First-principles data

1. ordered SnSe0.5S1.5 [P1, triclinic]: PBE0 (remark: doubtful: it includes the strain energy of another functional's geometry) E_mix (ref. SnS2 and SnSe2, both I-42d) 0.719 meV per atom